formula & system & theory & remark & isotropic part of the 1H hyperfine tensor at the atom with the largest spin, charge state 0 [MHz] \\
\hline
interstitial H near the interface of amorphous Al2O3 on ZnO(11-20) & 1.8 Å into the amorphous Al2O3 from interface 1, bonded to 1 O at charge +1, bonded to 1 Al at charge -1 & HSE06 & one site in one model; this method missed its lab check & 1035.2 \\
interstitial hydrogen near the interface between amorphous La2O3 and the underlying amorphous SiO2 & 4.2 Å into the amorphous SiO2 from interface 1, bonded to 1 O at charge +1, bonded to 1 Si at charge -1 & HSE06 & one site in one model; this method missed its lab check & 1451.6 \\
interstitial H near the interface of non-crystalline Al2O3 on β-Ga2O3(-201) & 4.2 Å into the amorphous Al2O3 from interface 2, bonded to 1 O at charge +1, bonded to 2 Al at charge -1 & HSE06 & one site in one model; this method missed its lab check & 1252.7 \\